First-principles data

PBE gives Al8GaInP10 in No. 6 a ΔEf of -0.6 eV/atom.
PBE gives Al3InN4 in No. 6 a theoretical max. energy gap near EF of 2.001 eV and a theoretical energy separation between the highest filled and lowest empty states of 2.001 eV.